PBEsol+DMFT at 600 K, paramagnetic run on FeV₂SbO₈ (space group Cmmm), double counting: following, kelvin: 600 finished: largest dynamically screened local magnetic moment along a single axis in the paramagnetic phase (DMFT) = 4.6 μB, largest instantaneous local magnetic moment along one axis from DMFT = 4.69 μB